DFT results

With r2SCAN meta-GGA, we obtain for the (131) surface plane of orthorhombic W2TaSi6 in C222, No. 21 a surface energy of 2.03 J/m².

With r2SCAN meta-GGA, we obtain for the (100) surface plane of monoclinic Cs5ScWO10B2 in P2_1, No. 4 a surface energy of 0.22 J/m².

With r2SCAN+rVV10, we obtain for the (010) surface plane of orthorhombic sodium tetrafluoroaluminate in Cmcm, No. 63 a surface energy of 0.40 J/m².

Calculations on the (101) surface plane of tetragonal tungsten trioxide in I-42d, No. 122 with r2SCAN+U (remark: perhaps lowered by a distortion) yield a surface energy of 0.78 J/m².

With r2SCAN+rVV10, we obtain for the (01-1) surface of Li6Cd5SnSb4 in P1 a surface energy of 0.52 J/m².

Calculations on the (11-20) surface of AlRhO3 in R3c with r2SCAN meta-GGA yield a surface energy of 2.32 J/m².

Calculations on the (203) surface of Ge4Si5O18 in C2 with r2SCAN meta-GGA yield a surface energy of 1.06 J/m².

Calculations on the (01-13) surface of Zn3HfTi2N6 in P3m1 with DFT (PBEsol) (remark: may be polar) yield a surface energy of 1.23 J/m².

With r2SCAN meta-GGA, we obtain for the (010) surface plane of triclinic Ti5Zr3Bi8O28 in P1, No. 1 a surface energy of 0.92 J/m².

With r2SCAN+rVV10, we obtain for the (11-20) surface plane of rhombohedral ZrBiYO5 in R3m, No. 160 a surface energy of 0.94 J/m².

Calculations on the (211) surface plane of cubic Sr2C3 in I-43d, No. 220 with DFT (PBEsol) yield a surface energy of 0.70 J/m².

With DFT (PBEsol), we obtain for the (0001) surface plane of rhombohedral Ti7Si4N13 in R-3m, No. 166 a surface energy of 0.03 J/m².

Calculations on the (211) surface of GeTe3 in P4/mmm with r2SCAN+rVV10 yield a surface energy of 0.23 J/m².

Calculations on the (211) surface plane of cubic Ag3Mn in Pm-3m, No. 221 with r2SCAN meta-GGA yield a surface energy of 1.12 J/m².

With r2SCAN+rVV10, we obtain for the (10-10) surface plane of hexagonal Sc2SbTe in P6_3/mmc, No. 194 a surface energy of 0.88 J/m².

Calculations on the (10-13) surface plane of trigonal HfZnN2 in P3m1, No. 156 with r2SCAN meta-GGA (remark: may be polar) yield a surface energy of 1.79 J/m².

With r2SCAN+rVV10, we obtain for the (111) surface plane of tetragonal HfCdN2 in I-42d, No. 122 (remark: may be polar) a surface energy of 2.16 J/m².

Calculations on the (311) surface plane of cubic SnK2H6 in Fm-3m, No. 225 with r2SCAN meta-GGA yield a surface energy of 0.07 J/m².

With r2SCAN meta-GGA, we obtain for the (110) surface plane of cubic Ru3Ge4As3 in Im-3m, No. 229 a surface energy of 1.31 J/m².

Calculations on the (11-20) surface plane of wurtzite lanthanum nitride in P6_3mc, No. 186 with r2SCAN meta-GGA yield a surface energy of 0.83 J/m².

Calculations on the (51-2) surface plane of monoclinic InCdAgS3 in Cm, No. 8 with r2SCAN+rVV10 yield a surface energy of 0.57 J/m².

With r2SCAN meta-GGA, we obtain for the (10-10) surface plane of trigonal Al3GaAs4 in P3m1, No. 156 a surface energy of 0.72 J/m².

With r2SCAN+rVV10, we obtain for the (110) surface plane of orthorhombic Bi2AlCs2 in Pnma, No. 62 a surface energy of 0.32 J/m².

With r2SCAN+rVV10, we obtain for the (001) surface plane of monoclinic Y2SrTe4 in P2/m, No. 10 a surface energy of 0.53 J/m².